Calculated properties

compound	symmetry	system	method	remark	result
CaCu₂Au₂Al₈	C2/m	-	DFT (PBEsol)	-	formation energy -0.33 eV/atom
HfTiPtS6	P3m1	neutral Pt interstitial, 36-atom cell	DD-RSH-CAM	-	calculated widest gap near the Fermi level 0.660 eV; calculated gap between filled and empty levels 0.660 eV
Y₄Ag₃Zn	P4/mmm	tin replacing zinc, 1-in-4 replacement	DFT (r2SCAN)	doubtful	substitution energy -0.73 eV
CaPbO3	Pnma	(001) surface, 11.3 Å film	MS0	-	electron affinity 5.16 eV